Computed values

We ran HSE on BaZn2InSn (P4/nmm) (remark: doubtful: it includes the strain energy of another functional's geometry) and found that its formation energy is -0.44 eV per atom.

When a 2D sheet of CoCrS₂Br₂ (P2₁/m, No. 11) (1L) is calculated with r²SCAN+rVV10, the formation energy is -0.85 eV per atom.

We ran r²SCAN on magnesium mercury sulfide (MgHgS₂) (Pmc2₁, No. 26) and found that its formation energy is -0.92 eV per atom.

When Sn2Te5 (C2/m) is calculated with WC (remark: doubtful: it includes the strain energy of another functional's geometry), the formation energy is -0.06 eV per atom.